Calculated properties

At the GAM level, ordered In0.25Ga0.25Al0.5N (Pmm2) shows an energy of formation of -0.22 eV per atom.
At the HSE06 level, CaSnAs2 (I-42d) shows an energy of formation of -0.57 eV per atom.
At the LDA level, SnSc4Te7 (P-3m1) shows an energy of formation of -1.02 eV per atom.
According to r2SCAN+D3(BJ), ZnBiI (Cmcm) has an energy of formation of -0.38 eV per atom.
At the r2SCAN+SOC level, KNaHgF6 (P312) shows an energy of formation of -1.90 eV per atom.
At the PBEsol+D3(BJ) level, Ga2AlPSb2 (Imm2) (remark: doubtful: it includes the strain energy of another functional's geometry) shows an energy of formation of -0.12 eV per atom.
At the optB88-vdW level, AuIrS2 (R-3m) shows an energy of formation of -0.46 eV per atom.
At the PBEsol level, La3Fe6Si2Ge (C2/m) (remark: doubtful: it relaxed to a cell whose proportions differ from the given one's by over 8%) shows an energy of formation of -0.35 eV per atom.